Calculated properties

We ran DFT (r2SCAN) on Fe3Pd6Al [P21/m, No. 11] and found that its Bader partial charge averaged over Fe sites is 0.66 e, its Bader partial charge averaged over Pd sites is -0.63 e and its Bader partial charge averaged over Al sites is 1.82 e. We ran r²SCAN+rVV10 on PdAu2Bi2Sb2 [C2/m, No. 12] and found that its σ_abs/V for a small spherical nanoparticle in water at λ = 400–700 nm is 13 μm²/μm³ and its σ_abs/V for a small spherical nanoparticle in water at λ = 700–1350 nm is 3.7 μm²/μm³. We ran hybrid DFT (HSE06) on Tl3ReClF6 [P4/mbm] and found that its theoretical band gap is 3.52 eV. When TiCl3 [P31, No. 144] is calculated with hybrid DFT (HSE06), the theoretical direct gap E_g^dir is 2.74 eV. When NiPtF6 [P-31c] is calculated with r²SCAN+U, the B/G is 1.92, the speed of longitudinal sound waves is 4.12 km/s, the sound velocity v_T (shear mode) is 2.29 km/s, the mean sound velocity v_m is 2.55 km/s, the Debye temperature is 334 K and the minimum lattice thermal conductivity is 0.94 W/m-K. We ran DFT (r2SCAN) on Co3NiB4 [Pm] and found that its bulk modulus B is 313 GPa. We ran r²SCAN+rVV10 on C7H11NO7 [P21, No. 4] and found that its elastic shear modulus is 8.3 GPa, its Young's modulus E is 21.8 GPa, its Poisson's ratio ν is 0.32, its D_calc is 1.69 g cm⁻³, its bulk modulus is 17.9 GPa and its universal anisotropy is 2.6. When Ba2TaMoO6 [Fm-3m, No. 225] is calculated with r²SCAN+U, the elastic shear modulus is 99.1 GPa, the Young's modulus E is 249 GPa, the Poisson's ratio ν is 0.26, the D_calc is 7.71 g cm⁻³, the bulk modulus is 169 GPa and the universal anisotropy is 0.19.